[PBEsol] tetragonal MgCdSi2P4 in I-4: me* = 0.41 m_0
[PET-MAD-S 1.6+D3(BJ) (machine-learned potential)] rhombohedral BTeF in R3m: bulk modulus = 33 GPa
[r2SCAN+D4] KNaSe in P4/nmm (remark: without LO-TO splitting): highest-frequency Γ mode without LO–TO splitting = 213 cm^-1
[PBEsol] monoclinic Li2ZnGeS2Se2 in C2: lowest zone-center optical phonon frequency (negative if imaginary) = 78.14 cm^-1, direction-averaged optical dielectric constant = 5.849, long-wavelength index of refraction (isotropic average) = 2.418